DFT results

r2SCAN run on BiV3Sb in R-3m, (0001) in-plane biaxial strain of -0.5% finished: strain normal to the (0001) plane = 0.352 %
PBE run on ZrFe6Si6 in Cmmm, +0.75% uniaxial strain along [1-100] (remark: doubtful) finished: longest distance from Fe to its first shell of neighbours = 2.571 Å, mean transverse strain = -0.187 %
MACE-MPA-0+D3(BJ) (machine-learned potential) run on Zn3MgO4 in P3m1, (10-10) biaxial strain, ε∥ = -2.25%, ε⊥ = 0 finished: energy relative to the unstrained cell = 11.94 meV/atom, mean in-plane stress, positive in tension = -7.343 GPa
HSE06@PBE run on Zn6SSe3Te2 in P3m1 finished: theoretical band gap = 1.11 eV
PBE run on Si4C3Ge in Cm, applied [100]–[010] shear of +3.6% finished: density of states within about 0.2 eV of the Fermi level = 0.139 states/eV per atom, energy relative to the unstrained cell = 5.006 meV/atom, shear stress = 3.418 GPa
GFN1-xTB (tight binding) run on AlGaP2 in P-4m2 finished: elastic constant C44 = 47.76 GPa
r2SCAN+D3(BJ) run on AlGaIn4P6 in Cm finished: electron effective mass = 0.13 electron masses
PBE run on Ti3HfO8 in C2/m, +1.6% [001] uniaxial strain (remark: doubtful) finished: hole mass (harmonic mean over directions) = 3.676 m_e
LAK run on VTiCN in Cm (remark: doubtful: it includes the strain energy of another functional's geometry) finished: formation energy = -1.11 eV per atom
SevenNet-0 (machine-learned potential) run on NiCoF4 in Cmmm finished: lowest optical phonon at the zone centre (negative if imaginary) = 60.89 cm⁻¹
LDA run on GaLi3 in Fm-3m (remark: without LO-TO splitting) finished: highest zone-center phonon = 404 cm⁻¹
PBEsol run on GeSiN2O in P21 finished: volume = 12.9 Å³ per atom